Calculated properties

With TM, we obtain for InCuGe₂O₆ [R3] (remark: doubtful: it includes the strain energy of another functional's geometry) a formation enthalpy of -1.51 eV per atom.
With r2SCAN+D4, we obtain for C6H3F3 [C2/c] (at 4.5 GPa) (remark: doubtful) a reciprocal of the direction-averaged inverse hole effective mass of 3.822 mₑ.
Calculations on CdCu₂SiO₂Te₂ [C2] with r2SCAN yield a photon energy at which the absorption coefficient reaches 10 μm⁻¹ of 2.142 eV, a reflectance at 589 nm of 31.72 %, an optical constant n at 589 nm of 3.519, an optical extinction coefficient at a wavelength of 589 nm of 0.439, an optical constant n at 193 nm of 1.726 and an optical extinction coefficient at a wavelength of 193 nm of 1.753.
Calculations on TlIn₃Pt₄ [Fmmm] with PET-OMAD-S (machine-learned potential) (remark: doubtful: it relaxed to a cell whose proportions differ from the given one's by over 8%; without LO-TO splitting) yield a maximum zone-center phonon frequency (no LO-TO splitting) of 193 1/cm.
Calculations on In₃RhIr₂Zr₃ [P-62m] with WC yield a calculated electronic band gap of 0.00 eV.
With PBEsol+DMFT, we obtain for Pd₄Pt₂Cu₂Fe [Imm2] a largest lasting magnetic moment of any d shell in the paramagnetic regime of 2.905 Bohr magnetons and a largest instantaneous d-electron local moment of 3.037 Bohr magnetons.
With SevenNet-l3i5 (machine-learned potential), we obtain for Y2AsSb [R-3m] an atomic volume of 27.5 Å³/atom.
With SevenNet-0 (machine-learned potential), we obtain for Al₂Os₃Cr [Cmmm] a lowest optical phonon frequency at Γ (imaginary shown as negative) of 41.16 1/cm.
Calculations on Cu₃V [Pm-3m] with RPA@PBEsol (remark: doubtful: it includes the strain energy of another functional's geometry) yield a formation enthalpy of 0.22 eV per atom.
With HISS+SOC, we obtain for C₇H₅Sb [Pc] a calculated direct band gap of 2.702 eV.
With r2SCAN, we obtain for PbSi₆CGe₆ [Cm] (+1% (001) biaxial strain) an E(ε) − E(0) of 2.252 meV per atom and an average of the two in-plane principal stresses (tension taken as positive) of 1.818 GPa.
Calculations on HfNb2MoC4 [C2/m] with M06-SX yield a calculated electronic band gap of 0.00 eV.
With HISS, we obtain for Pt₇Co₂ [P-31m] (using the Rh₂Pt₇ cell parameters) an electronic density of states near the Fermi level (within about 0.2 eV) of 0.392 states/eV per atom, a DOS spin polarization near EF of -38.10 % and a maximum site-projected spin moment of 2.522 Bohr magnetons.
Calculations on Si₆H₁₂N₃OP [R3m] with rVV10 yield a Hill-averaged shear modulus GH of 6.42 GPa, a Hill Young's modulus EH of 16.42 GPa, an elastic stiffness constant C11 of 19.46 GPa, an elastic stiffness constant C12 of 5.90 GPa and an elastic stiffness constant C13 of 10.13 GPa.
With HISS+SOC, we obtain for Ag₃PdLa₄ [Pmm2] (-1.5% (001) biaxial strain) an atomic volume of 28.4 Å³/atom.
Calculations on NiCuSr₂O₃Se [P4/nmm] with HSE03 yield a net magnetic moment μ of 0.16 Bohr magnetons per atom.
Calculations on PdSrPO₆ [P312] with PBEsol yield an atomic volume of 12.3 Å³/atom.
Calculations on Bi₂MgO₄ [C2/m] (at p = 4.5 GPa) with PBEsol yield an atomic volume of 13.3 Å³/atom.
Calculations on cubic MoPbO₃ with HSE06 yield a calculated electronic band gap of 0.00 eV.
With HSE06, we obtain for Ta2Ru7Co [P3m1] an electronic density of states near the Fermi level (within about 0.2 eV) of 0.606 states/eV per atom, a DOS spin polarization near EF of -2.24 % and a maximum site-projected spin moment of 2.209 Bohr magnetons.
With r2SCAN, we obtain for ordered ZrSi₀.₅Ge₀.₅ [Fm-3m] (at p = 12 GPa) an a of 6.492 angstrom, a mass density of 6.873 g/cm³, a nearest-neighbor distance averaged over all atoms of 2.811 angstrom and an average nearest-neighbor distance at the 8-coordinate Zr site of 2.811 angstrom.
With r2SCAN, we obtain for ordered Hf₀.₅Ti₀.₅WSi₂ [Pmmm] an electronic density of states near the Fermi level (within about 0.2 eV) of 0.501 states/eV per atom.
Calculations on W₇Nb [P4/mmm] (under uniaxial strain of +2.4% in the [110] direction) with HSE06 yield a calculated electronic band gap of 0.00 eV.
With PBEsol, we obtain for Ru₄W [I4/m] (remark: without LO-TO splitting) a maximum zone-center phonon frequency (no LO-TO splitting) of 212 1/cm.